According to DFT-PBEsol, H at the Σ3 (112)[1-10] symmetric tilt grain boundary in fcc Rh (one solute atom per 0.71 nm²) (remark: only its sign in r2SCAN was checked against measurements) has a Rice-Wang change in the work of separation per solute atom (negative if embrittling) (solute left where the cleavage finds it) of -0.46 eV.
According to DFT-PBEsol, H at the Ir/TaN coincidence phase boundary, (111) plane of Ir against the N-terminated (0001) plane of WC-type TaN (A = 1.02 nm² per solute, coincidence lattice of 16:13 surface meshes, azimuthal rotation 13.9°, TaN strained by 2.7% and 2.7%) (remark: the same calculation in r2SCAN missed its lab check; an idealized interface, with no sites tried inside the TaN; the fracture surfaces are metastable) has a Rice-Wang change in the work of separation per solute atom (negative if embrittling) (solute on the TaN fracture surface) of -0.93 eV.
According to r²SCAN+rVV10, interstitial C at the coincidence interface of Al3Sc(111) with two sheets of graphene (1 solute per 0.87 nm², 3:16 surface-cell coincidence, twist 30°, graphene strain 1.8% and 1.8%) (remark: the same calculation in r2SCAN missed its lab check; an idealized interface, with no sites tried inside the graphene; may not be fully relaxed) has a Rice-Wang change in the work of separation per solute atom (negative if embrittling) (solute on the graphene fracture surface) of 6.07 eV and a change in the work of separation per area (solute on the graphene fracture surface) of 1.12 J/m².
According to DFT (r2SCAN), N at the Σ9 (111)/($\bar{1}$$\bar{1}$5)[1$\bar{1}$0] ATGB of fcc Cu (solute coverage of one atom per 1.00 nm²) (remark: only its sign was checked against measurements) has a Rice-Wang change in the work of separation per solute atom (negative if embrittling) (solute left where the cleavage finds it) of -0.16 eV and a change in the work of separation per area (solute left where the cleavage finds it) of -0.03 J/m².
At the DFT-PBEsol level, fcc Ir symmetric tilt Σ5 (210)/[001] GB with Co solute (solute coverage of one atom per 0.83 nm²) (remark: only its sign in r2SCAN was checked against measurements; the fracture surfaces are metastable) shows a Rice-Wang change in the work of separation per solute atom (negative if embrittling) (solute at its most stable site on either fracture surface) of -0.35 eV.
At the RPBE level, H at the coincidence interface of Ru(0001) with N-terminated TiN(111) (one solute atom per 1.01 nm², matched at 16:13 surface cells, rotated by 13.9°, TiN strained by 0.3% and 0.3%) (remark: the same calculation in r2SCAN missed its lab check; an idealized interface, with no sites tried inside the TiN) shows a Rice-Wang change in the work of separation per solute atom (negative if embrittling) (solute on the TiN fracture surface) of -1.56 eV.
At the DFT-PBEsol level, an N interstitial at the Σ5 (310)/[001] symmetric tilt GB in Cu3Au-type Al$_3$Sc (solute coverage of one atom per 1.06 nm²) (remark: not checked against measurements) shows a Rice-Wang change in the work of separation per solute atom (negative if embrittling) (solute at its most stable site on either fracture surface) of -0.12 eV.
At the RPBE level, B occupying an interfacial Si site in the coincidence-matched Si-terminated CoSi$_2$(111)/Ta-terminated WC-type TaN(0001) heterostructure (A = 0.86 nm² per solute, coincidence lattice of 7:12 surface meshes, azimuthal rotation 10.9°, TaN strained by -2.2% and -2.2%) (remark: the same calculation in r2SCAN missed its lab check; an idealized interface, with no sites tried inside the TaN; the conductor would break within itself first) shows a Rice-Wang change in the work of separation per solute atom (negative if embrittling) (solute on the CoSi2 fracture surface) of 0.94 eV.